First-principles data

Formula; Symmetry; Case; Theory; Remark; Result
Ta2FeNiGe2; P21/m; -; DFT (r2SCAN); -; bulk modulus B 196 GPa
PtAg3; Pm-3m; (111) surface; DFT (r2SCAN); on (111), with the saddle 0.42 eV below the gas; DFT-r2SCAN reaction barrier for H2S dissociation starting from the free molecule and clean surface 0.00 eV
TiW2B4; P42/mmc; H at an interstitial site (H(i)); DFT (r2SCAN); in a cell of 56 atoms; "E_b of one added H atom -1.75 eV; ΔV on adding one H atom 2.6 Å3"
SrB2O4; Pbcn; -; hybrid DFT (HSE06); -; "computed E_g (direct) 6.94 eV; computed electronic band gap E_g with SOC included 6.83 eV"
AlHf7Ge15O44(AsO4); P1; -; DFT (r2SCAN); -; average volume per atom 13.7 A^3/atom
AlHf3N2(10-10) slab; P63/mmc; -; DFT (r2SCAN); -; surface energy per unit area 1.81 J m-2
Ba3AgCu2S3F3; Pmmn; -; DFT (r2SCAN); -; "mass per unit volume 5.60 g cm⁻³; decomposition energy (negative if stable) 19 meV atom⁻¹; cohesive energy E_c 4.62 eV per atom"
ordered Ga0.5Al0.5F3; R-3; -; hybrid DFT (HSE06); -; computed band gap E_g 8.93 eV